Q: What does HSE06 give for tetragonal VTiGe [No. 139]?
A: The bulk modulus B is 169 GPa.

Task: estimate the PET-MAD-S 1.6 (machine-learned potential) result for trigonal CuLuMgP<sub>2</sub> [No. 156].
Answer: bulk modulus B 70 GPa

Task: estimate the HSE06 result for cubic Pd<sub>7</sub>Sb [No. 225].
Answer: bulk modulus B 171 GPa

Task: estimate the MACE-MPA-0 (machine-learned potential) result for monoclinic SnSrP<sub>2</sub>O<sub>8</sub> [No. 12].
Answer: bulk modulus B 68 GPa